3C-SiC (space group F-43m) doped with 3.0×10²¹ cm⁻³ Bi occupying 6.25% of the Si sites, periodic array of neutral dopants, at the undoped r2SCAN lattice | r2SCAN meta-GGA (remark: not checked against measurements) | change from spin-orbit coupling in the Fermi level's depth in the band (undoped host with as many electrons in rigid bands) 0.000 eV
3C-SiC (F-43m) with As on 6.25% of the C sites (3.0×10²¹ cm⁻³), periodic array of neutral dopants, at the undoped r2SCAN lattice | r2SCAN meta-GGA (remark: not checked against measurements) | change from spin-orbit coupling in the Fermi level's depth in the band (undoped host with as many electrons in rigid bands) 0.000 eV
GaN (P63mc) with Si on 2.08% of the Ga sites (9.2×10²⁰ cm⁻³), periodic array of neutral dopants, at the undoped r2SCAN lattice | r2SCAN meta-GGA (remark: not checked against measurements) | change from spin-orbit coupling in the Fermi level's depth in the band (undoped host with as many electrons in rigid bands) 0.000 eV
hexagonal GaN (P63mc) with Ge substituting for 6.25% of the Ga atoms (2.7×10²¹ cm⁻³), periodic array of neutral dopants, at the undoped r2SCAN lattice | r2SCAN meta-GGA (remark: not checked against measurements) | change from spin-orbit coupling in the Fermi level's depth in the band (undoped host with as many electrons in rigid bands) -0.001 eV
Ge (Fd-3m) with In on 0.463% of the Ge sites (2.0×10²⁰ cm⁻³), periodic array of neutral dopants, at the undoped r2SCAN lattice, conduction band edge taken at L | r2SCAN meta-GGA (remark: not checked against measurements) | change from spin-orbit coupling in the Fermi level's depth in the band (undoped host with as many holes in rigid bands) 0.084 eV
Si<sub>3</sub>Ge (P-4m2) doped with gallium to 7.5×10²⁰ cm⁻³ (6.25% of the germanium sites), ordered alloy, periodic array of neutral dopants, at the undoped r2SCAN lattice | r2SCAN meta-GGA (remark: not checked against measurements) | change from spin-orbit coupling in the Fermi level's depth in the band (undoped host with as many holes in rigid bands) 0.036 eV
GaN (P63mc) with Si on 1.39% of the Ga sites (6.1×10²⁰ cm⁻³), periodic array of neutral dopants, at the undoped r2SCAN lattice | r2SCAN meta-GGA (remark: not checked against measurements) | change from spin-orbit coupling in the Fermi level's depth in the band (undoped host with as many electrons in rigid bands) 0.000 eV
Re-substituted 2H-MoSe<sub>2</sub> (P63/mmc, 12.5% of the Mo sublattice, 2.0×10²¹ dopants/cm³), bulk layered crystal, periodic array of neutral dopants, at the undoped r2SCAN+rVV10 lattice | r²SCAN on r²SCAN+rVV10 geometries (remark: not checked against measurements) | change from spin-orbit coupling in the Fermi level's depth in the band (undoped host with as many electrons in rigid bands) -0.002 eV
3C-SiC (space group F-43m) with 0.926% of the Si atoms replaced by Al (4.5×10²⁰ cm⁻³), periodic array of neutral dopants, at the undoped r2SCAN lattice | r2SCAN meta-GGA (remark: not checked against measurements) | change from spin-orbit coupling in the Fermi level's depth in the band (undoped host with as many holes in rigid bands) 0.004 eV
GaAs (F-43m) with Se replacing 3.7% of the As atoms (8.1×10²⁰ cm⁻³), periodic array of neutral dopants, at the undoped r2SCAN lattice | r2SCAN meta-GGA (remark: not checked against measurements) | change from spin-orbit coupling in the Fermi level's depth in the band (undoped host with as many electrons in rigid bands) -0.001 eV
hexagonal ZnO (P63mc) with La substituting for 6.25% of the Zn atoms (2.6×10²¹ cm⁻³), periodic array of neutral dopants, at the undoped r2SCAN lattice | r2SCAN meta-GGA (remark: not checked against measurements) | change from spin-orbit coupling in the Fermi level's depth in the band (undoped host with as many electrons in rigid bands) 0.000 eV
β-phase Ga<sub>2</sub>O<sub>3</sub> (C2/m) at a doping level of 1.6×10²¹ cm⁻³ (F substituting for 2.78% of the O atoms), periodic array of neutral dopants, site beside 3 Ga (1 of them tetrahedral), at the undoped r2SCAN lattice, site symmetry m | r2SCAN meta-GGA (remark: not checked against measurements; another form is close in energy, and other methods may prefer it) | change from spin-orbit coupling in the Fermi level's depth in the band (undoped host with as many electrons in rigid bands) 0.000 eV
SiGe (F-43m) with Sb replacing 1.56% of the Si atoms (3.7×10²⁰ cm⁻³), ordered alloy, periodic array of neutral dopants, at the undoped r2SCAN lattice | r2SCAN meta-GGA (remark: not checked against measurements) | change from spin-orbit coupling in the Fermi level's depth in the band (undoped host with as many electrons in rigid bands) 0.000 eV